With N12, we obtain for SrAg2Se2 (I4/mmm) a bulk modulus B of 55 GPa.
With MACE-MPA-0 (machine-learned potential), we obtain for ordered Hf₀.₅Ti₀.₅Nb₃ (Cmmm) a bulk modulus B of 134 GPa.
With DFT-PBEsol, we obtain for ordered PdGe₀.₅Si₀.₅ (Fm-3m) a bulk modulus B of 159 GPa.
With rVV10, we obtain for ZnSb₂S (R3m) a bulk modulus B of 33 GPa.